{"compound": "Re (0001) (P6_3/mmc) deposited on LiOH (001) (P4/nmm)", "method": "r2SCAN+rVV10 with HSE06 band edges", "remark": "this method failed a lab check: a barrier's change between two metals on one substrate", "ΦBn [eV]": 2.05, "ΦBp [eV]": 4.14}
{"compound": "Cu2SnTe3 (101) (Imm2) deposited on Ge2Sb2Te5 (0001) (P-3m1)", "method": "r2SCAN+rVV10 with HSE06 band edges", "remark": "this method failed a lab check: a barrier's change between two metals on one substrate", "ΦBn [eV]": 0.237, "ΦBp [eV]": 0.0960}
{"compound": "Ca (110) (Fm-3m) deposited on ZnO (11-20) (P6_3mc)", "method": "r2SCAN+rVV10 with HSE06 band edges", "remark": "this method failed a lab check: a barrier's change between two metals on one substrate", "ΦBn [eV]": -0.221, "ΦBp [eV]": 2.74}
{"compound": "Fm-3m Au(100) on Pnma SrSnO3(010)", "method": "r2SCAN+rVV10 with HSE06 band edges", "remark": "this method failed a lab check: a barrier's change between two metals on one substrate", "ΦBn [eV]": 1.27, "ΦBp [eV]": 2.30}
{"compound": "Nb (100) (Im-3m) deposited on ThSiO4 (110) (I4_1/amd), coincidence cell 3", "method": "r2SCAN+rVV10 with HSE06 band edges", "remark": "this method failed a lab check: a barrier's change between two metals on one substrate", "ΦBn [eV]": 1.54, "ΦBp [eV]": 5.27}
{"compound": "Ta (110) (Im-3m) deposited on KCl (100) (Fm-3m), coincidence cell 2", "method": "r2SCAN+rVV10 with HSE06 band edges", "remark": "this method failed a lab check: a barrier's change between two metals on one substrate", "ΦBn [eV]": 2.08, "ΦBp [eV]": 4.52}
{"compound": "Au (111) (Fm-3m) deposited on Ca2Ge (100) (Pnma)", "method": "r2SCAN+rVV10 with HSE06 band edges", "remark": "this method failed a lab check: a barrier's change between two metals on one substrate", "ΦBn [eV]": 0.726, "ΦBp [eV]": -0.0310}
{"compound": "K (110) coating on BaO-ended BaTiO3 (001) (cubic perovskite type)", "method": "r2SCAN+rVV10 with HSE06 band edges", "ΦBn [eV]": 0.319}